amorphous Ga-Zn oxide (Ga:Zn = 1:1), Ga atom (neighbours O at 1.83, 1.89 and 1.90 Å; H at 1.62 Å; nearest metal Zn at 2.85 Å; 1.62 Å from the defect) at an O vacancy holding one H (charge +1; as H on metal; the missing O was bonded to 2 Ga and 2 Zn; nearest metals Ga at 1.8 Å, Ga at 2.1 Å, Zn at 2.4 Å, Zn at 2.4 Å and Zn at 3.5 Å) by HSE06 on r2SCAN geometries (remark: such values missed their lab check; a learned potential made the glass) → quadrupole coupling C_Q of ⁷¹Ga 18.1 MHz, field-gradient asymmetry η 0.65
In-Ga-Zn oxide (amorphous, 3:2:1 metal atomic ratio), Ga atom (bonded to 4 O at 1.81 to 1.87 Å) (the lower in coupling of 2 such), melt-quench model no. 5, without defects by LAK on r2SCAN geometries (remark: such values missed their lab check; a learned potential made the glass) → quadrupole coupling C_Q of ⁷¹Ga 6.8 MHz
a-InGaO (In:Ga = 1:5), Ga atom (bonded to 4 O at 1.80 to 1.94 Å) (the lower in coupling of 2 such), melt-quench model no. 5, without defects by r2SCAN with semicore states (remark: such values missed their lab check; a learned potential made the glass) → quadrupole coupling C_Q of ⁷¹Ga 20.4 MHz
a-InGaO (In:Ga = 1:2), Ga atom (bonded to 5 O at 1.85 to 2.05 Å), melt-quench model no. 6, without defects by LAK on r2SCAN geometries (remark: such values missed their lab check; a learned potential made the glass) → quadrupole coupling C_Q of ⁷¹Ga 13.3 MHz